Calculated properties

[r2SCAN on rescaled PBEsol geometries] Co [Fm-3m], isolated 1.2 nm thick (111) slab, 6 atomic layers thick, [1-21] transport direction, T = 300 K (remark: not checked against measurements): ballistic conductance per unit width at E − EF = -0.2 eV = 17.7 G₀/nm, ballistic conductance per unit width at E − EF = -0.1 eV = 18.1 G₀/nm, ballistic conductance per unit width at E − EF = +0.1 eV = 17.5 G₀/nm, ballistic conductance per unit width at E − EF = +0.2 eV = 17.2 G₀/nm
[r2SCAN ΔSCF on HSE06 geometries] SiO₂/Si₀.₇₅Ge₀.₂₅(001) strained to Si, O atom (bonded to 2 Si at 1.61 Å with an angle of 157°; 3.5 Å from the defect's centre; 2.2 Å into the amorphous SiO2 from the interface) at a Si dangling bond (backed by three Si) with As in place of the Si (charge 0; 0.6 Å into the Si0.75Ge0.25 from the interface) in a stack (remark: atoms' shifts narrowly missed their lab check; one small model of the interface; the alloy is an ordered stand-in): O 1s CLS vs. the same atom with the defect absent = -0.05 eV
[HSE06 (relaxed in HSE06)] amorphous indium gallium zinc oxide (In:Ga:Zn = 3:1:1 in atomic ratio) with interstitial oxygen, peroxide when q = 0, with d(O–In) = 2.19, 2.25 Å for one O, d(O–Zn) = 2.05 Å and d(O–In) = 2.23 Å for the other (remark: a learned potential made the glass; not checked against measurements, and a related check on crystals missed; the RPA puts such levels lower in energy; one site in one model; includes a lasting rearrangement of the glass): (0/2-) charge transition level below the CBM = 0.64 eV
[r2SCAN+rVV10] α-cristobalite SiO₂(101) with single silanols (one OH per surface Si) at 4.9 per nm², reaction O-H* + Sb(OEt)3 → O-Sb(OEt)2* + EtOH (first ligand exchange), A = 1.63 nm² per surface cell: Bader charge on the reacting H atom in the transition state = 0.65 e, Bader charge on the reacting Sb atom in the transition state = 1.95 e
[RPBE//r2SCAN+rVV10] β-Si₃N₄(0001), surface coverage 6.0 NH₂ nm⁻² and 6.0 NH nm⁻², reaction N-H* + N-Hf(NEtMe)3* → (N)2Hf(NEtMe)2* + HNEtMe (later ligand exchange; following N-H* + Hf(NEtMe)4 → N-Hf(NEtMe)3* + HNEtMe; the grafted Hf is bonded to one NH and one NH2 of the surface), A = 1.50 nm² per surface cell (remark: r2SCAN+rVV10 missed its lab check on barriers): E_act = 0.94 eV, reverse activation energy from the adsorbed products = 0.76 eV
[optB88-vdW//r2SCAN+rVV10] bare TiN(100), reaction MoCp2H2 → MoH2(C5H5)* + C5H5* (MoCp2H2 = bis(cyclopentadienyl)dihydridomolybdenum), 1.16 nm² cell (remark: r2SCAN+rVV10 missed its lab check on barriers; a higher saddle may lie on the way; crowded by its periodic images): transition-state level, with the zero of energy at the separated reactants = -1.95 eV
[DD-PBE0] amorphous indium gallium zinc oxide (In:Ga:Zn = 1:1:4 in atomic ratio) with interstitial hydrogen, 156-atom model no. 6 (remark: a learned potential made the glass; the activation energy is too high, to judge by measurements): Em (long-range, from the deepest site), q = +1 = 1.27 eV
[LAK + Landauer transport] interface between fcc Cu(111) and MnP-type NiSi(010), listed bottom to top, common cell with 16:3 surface unit cells, peak strain 2.4%, successive crystals' close-packed directions rotated 9° (remark: the same calculation in r2SCAN missed its lab check on sharp joins of pure metals; an idealized interface): resistance-area product = 0.808 fΩ m², mean electron reflection probability for incidence from the lower Cu = 57.5 %, average electron reflection probability on incidence from the upper NiSi = 19.1 %, conductance per area from the Landauer formula = 0.4740 ×10¹⁵ S/m²
[transition-state theory with Eckart tunneling on ωB97M-V//ωB97X-D3(BJ)] gas-phase abstraction Co(tmeda)Cl2 + CH3 → Co(CH3N(CH3)CH2CHN(CH3)CH3)Cl2 + CH4, tmeda: tetramethylethylenediamine (remark: not checked against measurements; spin-contaminated): log10 of the ratio of reaction rate to collision rate at 100 °C in the high-pressure limit = -9.2, log10 of the ratio of reaction rate to collision rate at 200 °C in the high-pressure limit = -8.4, log10 of the ratio of reaction rate to collision rate at 300 °C in the high-pressure limit = -7.7, log10 of the ratio of reaction rate to collision rate at 400 °C in the high-pressure limit = -7.2
[r2SCAN ΔSCF on r2SCAN+rVV10 geometries] hydroxylated α-Al2O3(0001), with 15.3 bridging OH per nm², O atom (in C2H6AlO3; bonded to C and O; accepting an H bond from O) of the adsorbed product of the step O-AlMe2* + O3 → O-AlMe(OOOMe)* (earlier: AlMe3 monomer binds at O-H and loses Me as CH4), coverage 0.73 per nm² (remark: not checked against measurements; the product may have lower forms): initial-state O 1s CLS vs O bonded to O in O₃(g) = -2.27 eV
[r2SCAN (VASP)] GaP [F-43m], S substituting for P at the (110) antiphase boundary, laterally displaced from the ideal structure, net charge +1 e (e > 0): Bader charge of S at the site nearest the fault plane = -0.8 e, distance from S on the site closest to the fault plane to its nearest P neighbor = 2.198 Å, off-site shift Δr(S) at the site closest to the fault = 0.03 Å, Bader charge of S far from the fault = -0.9 e, minimum S–Ga distance far from the fault plane = 2.456 Å, off-center displacement of S far from the fault = 0.00 Å
[LAK on r2SCAN geometries] InAs (F-43m) with Mg replacing 1.56% of the In atoms (2.8×10²⁰ cm⁻³), neutral dopants in a periodic supercell, lattice constants fixed at the undoped r2SCAN+rVV10 values, without SOC (remark: not checked against measurements): hole–dopant coupling strength (RMS matrix element × cell volume, Δk = 0.45 Å⁻¹, 0.17 eV from the VBM) = 21 eV Å³
[rev-vdW-DF2] W(CO)₆ on Ru(0001) precovered with 0.25 ML O in hcp sites, (2×2) cell, coverage 0.99 per nm², reacted: split into WC5O5 (on Ru) and CO (on Ru), 1 W-C bond opened (remark: not checked against measurements; other products may be lower): reactive chemisorption energy, gas-phase reference (negative = exothermic) = -2.90 eV
[optB86b-vdW] antiparallel 2L ZrSe₂ at the AbC AcB → AbC BaC sliding midpoint, stacking sequence read from the bottom up, capital letters denote anions (remark: not checked against measurements; sensitive to the choice of valence shells): relative stacking energy (AbC AcB set to zero) = 13.03 meV per unit cell, interlayer distance between facing atomic planes = 3.157 Å
[PBEsol] alpha-Ti [P6₃/mmc], point defect Ta_Ti (remark: this method missed its lab check): V_rel = 1.3 Å3, strain derivative of the formation energy under tensile biaxial strain in the (001) plane = 4 meV/%, slope of defect formation energy vs. axial tensile strain, uniaxial stress in the [100] direction = 1 meV/%
[scalar-relativistic r2SCAN] free pair of neutral magnesium and iron atoms, for the lowest-energy unrestricted determinant found: N↑ − N↓ at 0.45 Å separation = 0.00, N↑ − N↓ at 0.5 Å separation = 0.00, N↑ − N↓ at 0.6 Å separation = 0.00, N↑ − N↓ at 0.7 Å separation = 0.00, N↑ − N↓ at 0.8 Å separation = 0.00, N↑ − N↓ at 0.9 Å separation = 0.00
[B2GP-PLYP-D3(BJ)//ωB97X-D3(BJ)] gaseous WF2Cl3, name: trichlorodifluorotungsten (remark: not checked against measurements): first vertical ionization energy = 8.92 eV, AIE = 8.50 eV, EA (vertical) = 2.58 eV, adiabatic electron affinity = 2.98 eV, anion vertical electron detachment energy (VEDE) = 3.35 eV
[r2SCAN+rVV10//rev-vdW-DF2] the reaction cyclo[CCCHCHCH]* → CCHCHCHC* on Sc/Si-terminated ScSi(010) (axes c < a < b) (remark: not checked against measurements): energy of reaction with all species adsorbed separately = 0.57 eV
[HSE06 + a hydrogenic model with r2SCAN's band mass] tetragonal TiBaO₃ [P4mm], point defect La_Ba (remark: the perfect host is probably unstable at 0 K; less sure for a partly filled d or f shell; the host's gap is unsure; this method missed its lab check): (1+/0) charge transition level above the VBM = 3.37 eV, donor ionization energy (1+/0) = 0.00 eV
[LDA on r2SCAN+rVV10 geometries] the 180° domain wall on (11-20) in wurtzite Al0.833Mg0.083Ti0.083N, the armchair inversion boundary, one random arrangement of 240 sites (remark: not checked against measurements): wall energy = 276 mJ/m², mean domain-wall motion barrier (rigid planar wall, one step) = 226 mJ/m²
[ωB97M-V//ωB97X-D3(BJ)] gaseous SiHEt2, name: diethylhydridosilicon: silicon 3p content of the orbital vacated by vertical electron removal = 72 %, silicon 3s content of the orbital vacated by vertical electron removal = 9 %, carbon 2p content of the orbital vacated by vertical electron removal = 8 %, hydrogen 1s content of the orbital vacated by vertical electron removal = 7 %, RMS radius of the orbital vacated by vertical ionization = 1.7 Å
[HSE06 on r2SCAN geometries] low-density a-InGaZnO₄ model with ρ = 5.53 g·cm⁻³, 24 Ga atoms, defect-free quenched configuration #4 (remark: such values missed their lab check; a learned potential made the glass): mean absolute ⁷¹Ga quadrupolar coupling constant C_Q over all sites = 15.1 MHz, mean gallium-71 quadrupolar coupling magnitude C_Q for the 22 atoms with 4 oxygen nearest neighbours = 15.8 MHz
[ωB97M-V/SMD//B3LYP-D4 with 12 explicit outer waters plus a DLPNO-CCSD(T) correction found without them] aqueous-phase ligand exchange [Pt(H₂O)₄]²⁺ + SO₄²⁻ → [Pt(SO₄)(H₂O)₃] + H₂O, ligand, in any protonation state: sulfate (remark: the same calculation in ωB97M-V/SMD missed its lab check; the method's mean absolute error on like measurements is 2.3 log units): log K for binding at 25 °C = 5.9
[CCSD(T)//ωB97X-D3(BJ)] dissociative electron attachment to gas-phase CF₂Br yielding F⁻ and CFBr (remark: not checked against measurements): thermodynamic threshold energy at 0 K = 0.59 eV